Calculated properties

Pr3Co13B2(11-22) slab (P6/mmm, No. 191) / r²SCAN / E_vac − E_F 3.51 eV
Sc4Pd2In5 (P2/m), (10-3) surface / r²SCAN / E_vac − E_F 3.92 eV
Ni2HfSb(10-12) slab (P63/mmc, No. 194), NM calculation / r²SCAN / E_vac − E_F 4.01 eV
ordered Hf0.25Ti0.75C(201) slab (Cmmm, No. 65) / r²SCAN / E_vac − E_F 4.43 eV
Sc5SbTe4 (I4/m), (001) surface / r²SCAN / E_vac − E_F 3.19 eV
Sc3Hf2Sb3 (P63/mcm), (0001) surface / r²SCAN / E_vac − E_F 3.17 eV
Hf4GaC2 (P63/mmc), (20-21) surface / r²SCAN / E_vac − E_F 3.62 eV
Nb4NiGe(332) slab (I422, No. 97), NM calculation / r²SCAN / E_vac − E_F 4.16 eV
Hf3Te2(001) slab (I4/mmm, No. 139) / r2SCAN+D4 / E_vac − E_F 4.04 eV
Dy6IrSe5(131) slab (C2/m, No. 12) / r²SCAN / E_vac − E_F 3.02 eV
Ag3Cd2(21-1) slab (C2/m, No. 12) / r²SCAN / E_vac − E_F 4.42 eV
Li2Ni3Zn4(10-13) slab (P-3m1, No. 164), NM calculation / r²SCAN / E_vac − E_F 4.17 eV